* Al5RhTh3 (P-62m, hexagonal): DFT-r2SCAN phonon-limited resistivity at 300 K 39.0 μΩ cm
* NZr6 (R-3, rhombohedral): DFT-PBEsol phonon-limited resistivity at 300 K 72.6 μΩ cm
* ZrAs2 (P4/nmm): DFT-r2SCAN phonon-limited resistivity at 300 K 24.5 μΩ cm
* H2Li2Pt (Immm, orthorhombic): DFT-r2SCAN phonon-limited resistivity at 300 K 5.0 μΩ cm
* Heusler GaRu2V: DFT-PBEsol phonon-limited resistivity at 300 K 23.1 μΩ cm
* SrZn2 (Imma, orthorhombic): DFT-PBEsol phonon-limited resistivity at 300 K 40.6 μΩ cm
* Co3Ge2Si (P-62m): DFT-PBEsol phonon-limited resistivity at 300 K 5.5 μΩ cm
* Ca2Pd2Au (Immm): DFT-r2SCAN phonon-limited resistivity at 300 K 9.8 μΩ cm